Calculated properties

compound, symmetry, system, theory, result
trigonal SnHf3O8, P3m1, "biaxial ε∥ = +1.5%, (0001) plane", LDA, me* 1.12 mₑ
rhombohedral ZnCdGeSiO6, R3, +3% [0001] uniaxial strain, PET-OMat-S (machine-learned potential), strain energy per atom 0.582 meV per atom; axial stress under uniaxial loading (tensile positive) -0.344 GPa
cementite-type Cr3C, -, -, LDA, electronic DOS in a window of about ±0.4 eV centered on the Fermi energy 0.847 states/eV per atom
tetragonal ZrOS, P4/nmm, "+3% uniaxial strain along [110], other dimensions held", PW91, mh* (harmonic average over directions) 0.473 mₑ